Compound & Symmetry & System & Theory & Remark & Result \\
\hline
BaGe7P12 & R-3 & Sb substituting for Ge (6-fold site), 1 in 14 & DFT-r2SCAN & - & substitution energy E$_{sub}$ 0.7 eV \\
Cu$_{4}$Zn$_{2}$SiGeSe$_{6}$Te$_{2}$ & #6 & - & DFT-HSE06 & doubtful: it includes the strain energy of another functional's geometry & mixing energy relative to Cu$_{2}$ZnSiSe$_{3}$Te and Cu$_{2}$ZnGeSe$_{3}$Te in the Cm structure 0.636 meV/atom \\
Mg2LaPd & Cmcm & Pb substituting for Mg, 1 in 12 & DFT-r2SCAN & - & DOS within ~0.4 eV of E$_{F}$ 0.518 states/eV per atom \\
Cu$_{4}$In$_{2}$SnSb & #6 & - & DFT-PBEsol & - & K$_{0}$ 89 GPa \\
In$_{4}$Ga$_{3}$As$_{7}$ & #1 & neutral In monovacancy (site 4 of 4), vs. pure elements, 28 atoms/cell & DFT-HSE06 & doubtful: it includes the strain energy of another functional's geometry & energy of formation 4.1 eV \\
CuAu-type NbIr & - & Ca dopant on a Nb site, 1 out of 16 & DFT-PBEsol & doubtful & substitution energy E$_{sub}$ 2.0 eV \\
elemental silicon (Si) & #11 & (001) slab, 15.7 Å layer with hydrogen surface passivation & TASK & - & ionization potential (IP) 4.3 eV \\
MnAl6Si2 & P-62m & - & SevenNet-0 (machine-learned potential) & - & K$_{0}$ 74 GPa \\